According to r2SCAN meta-GGA, HgPtPd4Gd2 (space group Cmmm) has an enthalpy of formation of -0.8 eV atom⁻¹.

At the r2SCAN meta-GGA level, In2CaTe4 (space group I422) shows an enthalpy of formation of -0.8 eV atom⁻¹.

According to r2SCAN meta-GGA, Zr2MnN3 (space group Immm) has an enthalpy of formation of -1.5 eV atom⁻¹.

According to r²SCAN+D3, AuHgSCl (space group P21/m) has an enthalpy of formation of -0.4 eV atom⁻¹.